DFT results

Crystal, Symmetry, System, Method, Result
Cs2Rh2NiS4, Cmcm, -, DFT (PBEsol), net moment 0.03 μB per atom
Cu3TeF8, C222, -, DFT-LDA, density of states within about 0.4 eV of the Fermi level 0.551 states/eV per atom
tetragonal pentamolybdenum trisilicide, "I4/mcm, no. 140", at 4 GPa, vdW-DF-C09, density of states within about 0.4 eV of the Fermi level 0.643 states/eV per atom
Sc₂Sb₂Se₃Te₃, "Pm, no. 6", at 1 GPa, HSEsol, computed band gap 0.61 eV